formula & case & method & remark & ²⁹Si isotropic hyperfine coupling constant [MHz] & ²⁹Si anisotropic HFCC A_aniso (A∥ = A_iso + 2A_aniso) [MHz] \\
\hline
4H-SiC & Si-F pair (Si(C)–F(C)), 4H polytype, charge 0, spin 1/2, on the quasi-cubic site of C and the quasi-cubic site of C, about C1 symmetry, nucleus: Si with 4 C at 1.85 to 1.90 Å, 2.97 Å from the atom with the most spin & r2SCAN on HSE06 geometries & the isotropic part lacks core polarization & -24.5 & -1.11 \\
beta-Si3N4 & Tc-on-Si substitution (Tc(Si)), charge 0, spin 1/2, about Cs symmetry, nucleus: Si with 4 N at 1.70 to 1.74 Å, 3.01 Å from the atom with the most spin, mean of 2 alike & HSE & the isotropic part lacks core polarization & 3.40 & -0.53 \\
diamond cubic Si & O-Te pair (O(i)–Te(Si)), charge +1, spin 1/2, about Cs symmetry, nucleus: Si with 4 Si at 2.35 to 2.36 Å, 5.75 Å from the atom with the most spin, mean of 2 alike, the lower in isotropic coupling's size of 2 such & DD-PBE0 on HSE06 geometries & probably depends on the cell's size; the isotropic part lacks core polarization & -18.4 & -0.51 \\